First-principles data

| formula | system | functional | remark | result |
|---|---|---|---|---|
| bare ruthenium(0001) | reaction Hf(OtBu)4 → C16H35HfO4* + H* (by C-H scission; Hf(OtBu)4 = tetrakis(tert-butoxo)hafnium) at a full inhibitor layer of (dimethylamino)trimethylsilane (bound by SiMe3(NMe2) → SiC5H14N* + ½ H2; 1.9 per nm²), less one molecule per cell,, 1.57 nm² cell | r2SCAN+rVV10 | an unconfirmed saddle; the inhibitors move aside, over an unknown barrier | reacting C-H distance at the transition state 1.56 Å; reacting H-Ru distance at the transition state 1.67 Å; reacting C-Ru distance at the transition state 2.29 Å |
| bare W(110) | reaction Mo(PhEt)2 → C16H19Mo* + H* (by C-H scission; Mo(PhEt)2 = bis(ethylbenzene)molybdenum) at a full inhibitor layer of acetic acid (bound by AcOH → C2H3O2* + ½ H2; 7.4 per nm²), less one molecule per cell,, 1.48 nm² cell | r2SCAN+rVV10 | an unconfirmed saddle | reacting C-H distance at the transition state 1.71 Å; reacting H-W distance at the transition state 1.78 Å; reacting C-W distance at the transition state 2.51 Å |